First-principles data

the short-circuited Mo(110)/Pca2_1-Hf0.5Zr0.5O2(001)/Mo(110) heterostructure (8 cation planes thick, ordered alloy, bcc Mo strained to fit the film, abrupt single-domain model, polarization counted from cubic fluorite, with Ti in place of all the outermost cations at its top interface, polarized away from the top interface) was studied in TASK on r²SCAN+rVV10 geometries (remark: the same calculation in HSE06 missed its lab check), where its electron barrier Φe at the interface with negative bound polarization charge equals 1.59 eV, its conduction-band offset from the electrode Fermi level (P toward the interface) equals 1.81 eV, its p-type SBH (polarization away from the interface) equals 3.75 eV and its hole barrier height for polarization directed toward the interface equals 3.53 eV.